According to r2SCAN+rVV10, K₂CrSb₂S₆ [C2/m, No. 12] has a first-neighbor distance r(Cr–S) of 2.43 Å, a first-neighbor distance r(Sb–S) of 2.66 Å and a first-neighbor distance r(K–S) of 3.13 Å.
At the r2SCAN+U+rVV10 level, CsMgNiCl₆ [C2, No. 5] shows an effective electron mass in the b direction of 2.1 m0.
At the r2SCAN + spin-orbit coupling level, C₄H₈BF₄LiO [P2₁/c, No. 14] shows a valence-band spin splitting of 0.00 meV, a valence-band spin-splitting constant of 0.00 eV Å, a conduction-band spin splitting of 0.00 meV and a linear spin-splitting coefficient of the conduction band of 0.00 eV Å.
According to r2SCAN, Y4ScP5 [I4/m] has a formation energy of -1.81 eV per atom.
According to r2SCAN, ScHfNi₂ [Amm2, No. 38] has a bare intraband plasma frequency ħω_p of 4.02 eV, a smallest eigenvalue of the unscreened plasma frequency tensor of 3.51 eV, an energy of the lowest plasmon mode of 14.89 eV, a plasmonic figure of merit −ε′/ε″ at 633 nm of 0.09, a solar absorptivity of the opaque material of 41 % and a fraction of daylight transmitted by a 10-nm-thick film of 24 %.
At the r2SCAN level, Chevrel phase CaMo₆Se₈ shows a plasma frequency ω_p of 1.07 eV, a Fermi-surface rms average of v_F of 1.31 ×10⁵ m/s, an electrical resistivity times electron MFP of 66.0 ×10⁻¹⁶ Ω m², an ω_p,min of 1.03 eV, a highest plasma frequency ω_p in any direction of 1.15 eV and an electrical resistivity times electron mean free path (ρ·λ) for transport along the best axis of 58.3 ×10⁻¹⁶ Ω m².
At the r2SCAN level, WNi₂Rh [Pmmn, No. 59] shows a Fermi-level DOS including spin-orbit effects of 0.86 per eV per atom and a cohesive energy E_c including the spin-orbit interaction of 5.60 eV per atom.
At the r2SCAN+rVV10 shifted to the HSE06 gap level, La₂BiAs₃ [Imm2, No. 44] shows a refractive index along the a axis at 589 nm of 3.77, a n_b(589 nm) of 4.87 and a n_c(589 nm) of 5.15.
At the r2SCAN level, Cu3MgCr8Se16 [R3m] shows a Bader volume averaged over Cu sites of 15.1 Å^3, a Bader volume averaged over Mg sites of 6.6 Å^3, a Bader volume averaged over Cr sites of 10.6 Å^3 and a Bader volume averaged over Se sites of 27.2 Å^3.
According to r2SCAN, CuIn2 [Fddd] has a first-neighbor distance r(Cu–In) of 2.70 Å.
According to r2SCAN, NbNiRuZn [F4̄3m, No. 216] has a C_abs/V of a small sphere in water (400–700 nm) of 8.7 μm²/μm³ and a C_abs/V of a small sphere in water (700–1350 nm) of 3.2 μm²/μm³.
According to r2SCAN, Sr2LaIrO6 [R-3] has a plasma frequency ω_p of 0.65 eV, a Fermi-surface rms average of v_F of 1.20 ×10⁵ m/s, an electrical resistivity times electron MFP of 158 ×10⁻¹⁶ Ω m², an ω_p,min of 0.59 eV, a highest plasma frequency ω_p in any direction of 0.75 eV and an electrical resistivity times electron mean free path (ρ·λ) for transport along the best axis of 121 ×10⁻¹⁶ Ω m².